First-principles data

compound & case & method & remark & s-like net spin within the atom's PAW radius [electrons] & p-projected spin density integrated over the atomic PAW sphere [electrons] & d-orbital spin population in the atom's PAW sphere [electrons] \\
\hline
amorphous oxide of In and Ga in the atomic ratio 1:5 & Ga atom (neighbours O at 1.84, 1.84, 1.85 and 1.87 Å; nearest metal Ga at 3.06 Å; 4.77 Å from the defect) at an O vacancy with one H 3.1 Å away (charge 0; as a hydroxyl; the missing O was bonded to 1 In and 2 Ga; the metals nearest to the vacant site are Ga at 1.5 Å, Ga at 1.5 Å, Ga at 3.0 Å, In at 3.0 Å and In at 3.4 Å) & HSE06 on r²SCAN geometries & a learned potential made the glass; this form is never the stable one in HSE06 & 0.006 & 0.003 & 0.001 \\